DFT-r2SCAN gives AgSn3Sr in I4mm a volume of 28 Å³/atom.
PBE0 gives trirutile O6Ta2V a largest atomic moment of 2.19 μB, a magnetisation of 0.00 T and a lead of parallel spins over the best other order of -7 meV per magnetic atom.
DFT-r2SCAN predicts that PSe2Ti2 in P63mc has a density of 4.75 g/cm³, an energy above competing phases of 21 meV/atom, a cohesive energy of 4.85 eV/atom and a states at Fermi level of 0.52 per eV per atom.
r²SCAN+U, scaled to measurement predicts that Li2Ag4Ca3Mg3F18 in P4/mmm (ion: Mn2+) has an energy of Mn²⁺'s emission from r2SCAN+U of 2.17 eV.
DFT-r2SCAN predicts that AlCuLiMg (110) in F-43m has a work function of 3.5 eV.
DD-r²SCANH with spin-orbit coupling predicts that PSeSi in Pnna has a computed band gap of 2.9 eV.
r²SCAN+rVV10 gives In2KPt2 in I4/mmm a magnetic moment of 0.0 μB/atom.
DFT-r2SCAN predicts that GeSbSm2 (010) in Cmcm has a work function of 4.3 eV.
DFT-HSE06 predicts that LaLuO3 in R3c has a computed least direct gap of 5.84 eV. In the lab, LaLuO3 (perovskite, Pnma) shows an optical gap of 5.6 eV.
DFT-r2SCAN gives Ba2MnO4 in Pnma a volume of 17 Å³/atom.
G0W0 from r²SCAN gives layered alpha-lithium aluminium oxide a computed excess of the least direct gap over the band gap by G0W0, before the exciton of 0.11 eV.
DFT-r2SCAN gives Ga2GeMgP4 in I-4 a shear modulus of 45 GPa and a Young's modulus of 113 GPa.
r²SCAN+rVV10 gives Co2MnNb2NiO9 in P-3 a shear modulus of 55 GPa and a Young's modulus of 149 GPa.
DFT-r2SCAN predicts that Ti6RhGa in P-6m2 has a largest atomic moment of 0.75 μB, a magnetisation of 0.08 T, a size of the spin polarisation at Fermi level of 37 % and a lead of parallel spins over the best other order of -14 meV per magnetic atom.
DFT-r2SCAN gives Co2P2Sm in Pnma (remark: 4f moments left out) a magnetic moment of 0.0 μB/atom.
DFT-r2SCAN predicts that Cd2S4Si in Pnma has a computed band gap of 2.2 eV.
optB86b-vdW predicts that boron trisulfide (B2S3) in R-3 has a density of 2.20 g/cm³ and an energy above competing phases of 74 meV/atom. Measurements on B2S3 (phase not stated) find a density of 1.93 g/cm³.
r²SCAN+rVV10 predicts that the (100) surface of TiCoGa4Al in P4/mmm (no spin) has a surface energy of 1.5 J/m2.
DFT-r2SCAN predicts that Al3Cu2PdRhZn in P4/nmm has a bulk modulus of 160 GPa.
DFT-r2SCAN predicts that Cu3PSe4 in Pmn21 has a formation energy of -0.2 eV/atom.
r²SCAN+rVV10 predicts that BiKPb2S2Se2 in R-3m has a volume of 28 Å³/atom.
r²SCAN+rVV10 predicts that HLaN2O2RaSi in Pnma has a volume of 14 Å³/atom.
DFT-r2SCAN predicts that KBa5BiZn3Ge5O21 in P21 has a bulk modulus of 71 GPa.
DFT-HSE06 predicts that TiGe2O4 in P42/mbc has a computed band gap of 1.6 eV.